First-principles data

DFT (LDA) gives Ba2SrBi2 in P-3m1, #164 a ΔE_mix vs. P-3m1 Sr3Bi2 and P-3m1 Ba3Bi2 of 19.77 meV atom⁻¹.